Computed values

crystal  symmetry  system  functional  remark  result  experiment
Li2YbGdF8  #82  -  r²SCAN0  4f moments left out  largest single-site spin moment (m_max) 6.804 μB  -
AgNi2IO6  R3  -1% biaxial strain in the (0001) plane  HSE06 hybrid DFT  not the ground state  largest single-site spin moment (m_max) 1.775 μB; energy relative to the unstrained structure 1.981 meV/atom; average in-plane stress (tensile positive) -2.754 GPa  -
Sn2MnSe3S3  #8  -  r2SCAN meta-GGA  -  largest single-site spin moment (m_max) 3.358 μB  -
Pu4BiN3  #221  -  GGA-PBEsol  doubtful  largest single-site spin moment (m_max) 4.629 μB  -
CsVCl3  #194  -  AM05+U+SOC  doubtful  largest single-site spin moment (m_max) 2.693 μB  ordered moment 1.97 μB (CsNiCl3 type, for V)
C14H24N2NiO15P4  #15  2 GPa  HSE06 hybrid DFT  -  largest single-site spin moment (m_max) 1.740 μB  -
MnMoO4  #125  keeping the CaMoO4 lattice  vdW-DF2  -  largest single-site spin moment (m_max) 4.624 μB  -
Ca2CrO3Br  P4/nmm  -  HISS  not the ground state  largest single-site spin moment (m_max) 2.486 μB  -